compound & case & theory & remark & log10(equilibrium coverage) of the molecularly adsorbed species at 250 °C, as a fraction of sites and with reactions neglected \\
\hline
clean ruthenium (0001) surface & tetrakis(dimethylamido)hafnium adsorbed on a full inhibitor layer of methanethiol (bound by MeSH → CH3S* + ½ H2; 6.3 per nm²), 1.57 nm² surface unit cell, gas-phase pressure of 10 Pa & transition-state theory on r2SCAN+rVV10 & not checked against measurements; with estimated vibrations & -9.1 \\
amorphous SiO$_2$ surface bearing 4.1 OH groups per nm² & pinacolborane adsorbed, 1.45 nm² surface unit cell, gas-phase pressure of 10 Pa & transition-state theory on ωB97M-V//r2SCAN+rVV10 & not checked against measurements; one patch of a glass that a learned potential made; the slab has a lower form & -4.1 \\